First-principles data

At the r2SCAN level, NaEuAsS<sub>4</sub> [#40] shows an elastic constant (C11) of 53.7 GPa, an elastic constant (C12) of 15.9 GPa, an elastic constant (C13) of 28.1 GPa, an elastic constant (C22) of 55.1 GPa, an elastic constant (C23) of 17.2 GPa and an elastic constant (C33) of 63.8 GPa. According to r2SCAN, hexagonal bismuth orthophosphate [#152] has an elastic constant (C11) of 108 GPa, an elastic constant (C12) of 35.2 GPa, an elastic constant (C13) of 29.1 GPa, an elastic constant (C33) of 191 GPa, an elastic constant (C44) of 39.5 GPa and an elastic constant (C14) of -6.7 GPa. According to r2SCAN, Ti<sub>5</sub>FeCo<sub>6</sub> [#71] has an elastic constant (C44) of 101 GPa, an elastic constant (C55) of 86.9 GPa and an elastic constant (C66) of 102 GPa. At the r2SCAN level, CoNi<sub>2</sub>InC [#123] shows an elastic constant (C11) of 333 GPa, an elastic constant (C12) of 141 GPa, an elastic constant (C13) of 124 GPa, an elastic constant (C33) of 367 GPa, an elastic constant (C44) of 78.7 GPa and an elastic constant (C66) of 60.8 GPa. According to r2SCAN, Na<sub>2</sub>BaSi<sub>4</sub> [#46] has an elastic constant (C11) of 48.9 GPa, an elastic constant (C12) of 20.0 GPa, an elastic constant (C13) of 20.7 GPa, an elastic constant (C22) of 43.0 GPa, an elastic constant (C23) of 17.4 GPa and an elastic constant (C33) of 49.7 GPa. At the r2SCAN+rVV10 level, Sr<sub>6</sub>GaN<sub>2</sub> [#12] shows an elastic constant (C11) of 52.2 GPa, an elastic constant (C12) of 19.6 GPa, an elastic constant (C13) of 22.7 GPa, an elastic constant (C22) of 59.1 GPa, an elastic constant (C23) of 15.4 GPa and an elastic constant (C33) of 49.6 GPa. According to r2SCAN, Pd6Bi [R-3m] (remark: elastically unstable) has an elastic constant (C11) of 242 GPa, an elastic constant (C12) of 131 GPa, an elastic constant (C13) of 98.6 GPa, an elastic constant (C33) of 272 GPa, an elastic constant (C44) of 22.2 GPa and an elastic constant (C14) of 40.5 GPa. At the r2SCAN level, Ru<sub>6</sub>Al<sub>5</sub>Ge [#65] shows an elastic constant (C44) of 132 GPa, an elastic constant (C55) of 131 GPa and an elastic constant (C66) of 104 GPa. According to r2SCAN+rVV10, monoclinic TlGaS2 [C2/c] has an elastic constant (C11) of 57.1 GPa, an elastic constant (C12) of 35.1 GPa, an elastic constant (C13) of 28.2 GPa, an elastic constant (C22) of 57.0 GPa, an elastic constant (C23) of 28.1 GPa and an elastic constant (C33) of 59.7 GPa. At the r2SCAN level, IrTe<sub>2</sub> (iridium ditelluride) [#12] shows an elastic constant (C11) of 215 GPa, an elastic constant (C12) of 66.4 GPa, an elastic constant (C13) of 69.5 GPa, an elastic constant (C22) of 196 GPa, an elastic constant (C23) of 58.0 GPa and an elastic constant (C33) of 111 GPa. According to r2SCAN+rVV10, RuOBr<sub>2</sub> [#71] has an elastic constant (C11) of 409 GPa, an elastic constant (C12) of 13.4 GPa, an elastic constant (C13) of 9.4 GPa, an elastic constant (C22) of 109 GPa, an elastic constant (C23) of 27.2 GPa and an elastic constant (C33) of 30.7 GPa. According to r2SCAN+U, CsTiP<sub>2</sub>O<sub>7</sub> [#14] has an elastic constant (C44) of 27.2 GPa, an elastic constant (C55) of 36.6 GPa, an elastic constant (C66) of 59.7 GPa, an elastic constant (C15) of 0.8 GPa, an elastic constant (C25) of 6.0 GPa and an elastic constant (C35) of 1.9 GPa. At the r2SCAN level, HfPtZn<sub>2</sub> [#63] shows an elastic constant (C44) of 81.4 GPa, an elastic constant (C55) of 86.3 GPa and an elastic constant (C66) of 37.6 GPa. According to r2SCAN, Ni<sub>12</sub>CuGe<sub>3</sub> [#123] has an elastic constant (C11) of 292 GPa, an elastic constant (C12) of 168 GPa, an elastic constant (C13) of 171 GPa, an elastic constant (C33) of 287 GPa, an elastic constant (C44) of 120 GPa and an elastic constant (C66) of 118 GPa. At the r2SCAN+rVV10 level, C6H8O6U [P-1] shows an elastic constant (C11) of 27.9 GPa, an elastic constant (C12) of 30.5 GPa, an elastic constant (C13) of 6.4 GPa, an elastic constant (C22) of 56.3 GPa, an elastic constant (C23) of 15.9 GPa and an elastic constant (C33) of 37.6 GPa. According to r2SCAN, CaB<sub>2</sub>TeO<sub>6</sub> [#148] has an elastic constant (C11) of 228 GPa, an elastic constant (C12) of 92.0 GPa, an elastic constant (C13) of 82.6 GPa, an elastic constant (C33) of 130 GPa, an elastic constant (C44) of 49.3 GPa and an elastic constant (C14) of 22.6 GPa. At the r2SCAN level, Hf<sub>2</sub>InN [#194] shows an elastic constant (C11) of 288 GPa, an elastic constant (C12) of 73.7 GPa, an elastic constant (C13) of 108 GPa, an elastic constant (C33) of 249 GPa and an elastic constant (C44) of 101 GPa. At the r2SCAN+U level, MnVF<sub>5</sub> [#15] shows an elastic constant (C46) of 0.5 GPa. At the r2SCAN+rVV10 level, BiAlSe<sub>2</sub> [#15] shows an elastic constant (C11) of 212 GPa, an elastic constant (C12) of 20.9 GPa, an elastic constant (C13) of 25.9 GPa, an elastic constant (C22) of 111 GPa, an elastic constant (C23) of 40.0 GPa and an elastic constant (C33) of 111 GPa. According to r2SCAN, La2Pd5Cu2 [P4/mmm] has an elastic constant (C11) of 158 GPa, an elastic constant (C12) of 78.8 GPa, an elastic constant (C13) of 103 GPa, an elastic constant (C33) of 155 GPa, an elastic constant (C44) of 19.0 GPa and an elastic constant (C66) of 36.1 GPa. At the r2SCAN level, MgGe<sub>2</sub>O<sub>5</sub> [#2] shows an elastic constant (C44) of 100 GPa, an elastic constant (C55) of 92.0 GPa, an elastic constant (C66) of 88.2 GPa, an elastic constant (C14) of 12.5 GPa, an elastic constant (C15) of 33.2 GPa and an elastic constant (C16) of -41.9 GPa. At the r2SCAN+rVV10 level, LaBiS [#139] shows an elastic constant (C11) of 130 GPa, an elastic constant (C12) of 64.3 GPa, an elastic constant (C13) of 24.9 GPa, an elastic constant (C33) of 127 GPa, an elastic constant (C44) of 31.4 GPa and an elastic constant (C66) of 65.5 GPa. At the r2SCAN level, Zr<sub>2</sub>AgAl<sub>3</sub> [#166] shows an elastic constant (C11) of 226 GPa, an elastic constant (C12) of 60.2 GPa, an elastic constant (C13) of 69.8 GPa, an elastic constant (C33) of 242 GPa, an elastic constant (C44) of 72.4 GPa and an elastic constant (C14) of -7.3 GPa. At the r2SCAN level, Ta5Pt [C2/m] shows an elastic constant (C46) of 4.2 GPa.